compound	space group	case	functional	remark	result
HfZrAg	P4/nmm, tetragonal	-	WC	-	DOS within ~0.2 eV of E_F 0.963 states/eV per atom
TiCu₂Ge	P4/mmm, tetragonal	-	DFT-HSE06	-	DOS within ~0.2 eV of E_F 0.313 states/eV per atom; ⟨v_F⟩ 5.286 10⁵ m/s; G_VRH 56.29 GPa; VRH-averaged elastic modulus E 147.6 GPa; elastic constant C11 193.9 GPa; elastic constant C12 151.8 GPa
Hf₂ZrTiN₄	P-6m2, hexagonal	-	DFT-r2SCAN	-	DOS within ~0.2 eV of E_F 0.269 states/eV per atom
TaCo₂P₂	P-3m1, trigonal	-	MS0	-	DOS within ~0.2 eV of E_F 0.475 states/eV per atom
Au₅Cu	Pmmm, orthorhombic	-	DFT-PBEsol	-	DOS within ~0.2 eV of E_F 0.283 states/eV per atom; intraband plasma frequency ω_p (isotropic average) 8.445 eV; direction-averaged ρλ 8.590 10⁻¹⁶ Ω m²
ordered Mg₀.₅Zn₀.₅Ti	P4mm, tetragonal	cell parameters taken from MgSc₂Zn	vdW-DF2	-	DOS within ~0.2 eV of E_F 1.226 states/eV per atom; ⟨v_F⟩ 2.064 10⁵ m/s
Ti₂MoPt	Fm-3m, cubic	-	DFT-r2SCAN	-	DOS within ~0.2 eV of E_F 0.379 states/eV per atom; ⟨v_F⟩ 3.467 10⁵ m/s
CaCuGa₆	P4/mmm, tetragonal	-	optB86b-vdW	-	DOS within ~0.2 eV of E_F 0.206 states/eV per atom
Ir₂CuZn₃	Cmmm, orthorhombic	cell parameters taken from Ir₂AuZn₃	DFT-PBEsol	-	DOS within ~0.2 eV of E_F 0.210 states/eV per atom
TiTaNbIr	F-43m, cubic	-1% equibiaxial strain in (001)	MS1	-	DOS within ~0.2 eV of E_F 0.730 states/eV per atom; ⟨v_F⟩ 3.714 10⁵ m/s; total energy per atom referenced to zero strain 4.024 meV atom⁻¹; average in-plane stress (σ_xx + σ_yy)/2 (tensile > 0) -3.845 GPa
SbGaN₂	R3m, rhombohedral	-	r2SCAN-L	doubtful: it relaxed to a cell whose proportions differ from the given one's by over 8%	DOS within ~0.2 eV of E_F 0.598 states/eV per atom
B19 MoRh	-	-	HISS	-	DOS within ~0.2 eV of E_F 0.593 states/eV per atom; ⟨v_F⟩ 6.547 10⁵ m/s
Ga2Al2P3Bi	P3m1	-	r2SCAN+SOC	-	DOS within ~0.2 eV of E_F 0.122 states/eV per atom
BaAg₄As₂	R-3m, rhombohedral	-	AM05	-	DOS within ~0.2 eV of E_F 0.119 states/eV per atom
InGa₂Si	Pmmm, orthorhombic	-	DFT-r2SCAN	doubtful: the k-mesh, or the interpolation on it, may be too coarse	DOS within ~0.2 eV of E_F 0.399 states/eV per atom; ⟨v_F⟩ 9.954 10⁵ m/s
B2 rhodium aluminide	-	-	r2SCAN+D3(BJ)	-	DOS within ~0.2 eV of E_F 0.250 states/eV per atom; ⟨v_F⟩ 6.052 10⁵ m/s
TiPtCu₂	Cmcm, orthorhombic	-	DFT-HSE06	-	DOS within ~0.2 eV of E_F 0.541 states/eV per atom
ordered HfS₁.₅Te₀.₅	P3m1, trigonal	-	r2SCAN+rVV10	-	DOS within ~0.2 eV of E_F 0.200 states/eV per atom
Sc₂Zr₃N₄	P-3m1, trigonal	-	WC	doubtful	DOS within ~0.2 eV of E_F 0.399 states/eV per atom
AgCu4Al3	P3m1	-	WC	-	DOS within ~0.2 eV of E_F 0.312 states/eV per atom
EuIn2O4I	P4/mmm	-	LDA+U+SOC	-	DOS within ~0.2 eV of E_F 0.187 states/eV per atom; maximum local spin moment 5.910 μB; magnitude of the largest atomic orbital magnetic moment 0.727 μB
Gd₃ScO	Pm-3m, cubic	-2.4% equibiaxial strain in (001)	HISS	not the ground state	DOS within ~0.2 eV of E_F 0.408 states/eV per atom; spin polarization P close to the Fermi level 29.62 %; maximum local spin moment 7.311 μB; total energy per atom referenced to zero strain 9.979 meV atom⁻¹; average in-plane stress (σ_xx + σ_yy)/2 (tensile > 0) -2.846 GPa
Nb₂CSb MAX phase	P6₃/mmc, hexagonal	-	mBEEF	-	DOS within ~0.2 eV of E_F 0.551 states/eV per atom
HfWN	P31m, trigonal	-	MN15-L	-	DOS within ~0.2 eV of E_F 0.277 states/eV per atom
Ti₃Mn	Immm, orthorhombic	at a pressure of 6 GPa	DFT (LDA)	-	DOS within ~0.2 eV of E_F 0.992 states/eV per atom; ⟨v_F⟩ 2.897 10⁵ m/s
rhombohedral Sb	R-3m	-	DFT-HSE06	doubtful: the k-mesh, or the interpolation on it, may be too coarse	DOS within ~0.2 eV of E_F 0.049 states/eV per atom
Pt5Ag3	R-3m	-	DFT-HSE06	-	DOS within ~0.2 eV of E_F 0.437 states/eV per atom
molybdenum diarsenide	C2/m, monoclinic	starting from the C2 structure	DFT (LDA)	-	DOS within ~0.2 eV of E_F 0.373 states/eV per atom
Cu₅InTe	P4/mmm, tetragonal	-	optB86b-vdW	-	DOS within ~0.2 eV of E_F 0.291 states/eV per atom
lead(IV) oxide	I4₁/amd, tetragonal	-	DFT (LDA)	-	DOS within ~0.2 eV of E_F 0.484 states/eV per atom
TiCoIrSn	I-4m2, tetragonal	-	DFT-PBEsol	doubtful: the average over energy may be far from the value at the Fermi level itself, and can even change the other way	DOS within ~0.2 eV of E_F 0.689 states/eV per atom; ⟨v_F⟩ 1.802 10⁵ m/s
LaTiCu2Ga	I-4m2	on the lattice of LaTiIr2Ga	DFT (LDA)	-	DOS within ~0.2 eV of E_F 0.907 states/eV per atom